Calculated properties

r²SCAN run on Tl2Pd5Se6 (P-3m1), element: Pd finished: mean screening shift of Pd 3d5/2 = 0.39 eV
r²SCAN run on PdSe (P4_2/m, tetragonal) finished: mean screening shift of Pd 3d5/2 = 0.98 eV